polar orthorhombic (Pca21) Hf0.5Zr0.5O2 with Mg on 6.25% of the cation sites and W on 6.25% of the cation sites, stress-free, one quasi-random Hf14Zr14Mg2W2O64 cell
functional: r2SCAN+rVV10
average effective coordination number of W: 6.3
average bond length l_av of W: 1.969 Å
average effective coordination number of O: 3.3
average bond length l_av of O: 2.114 Å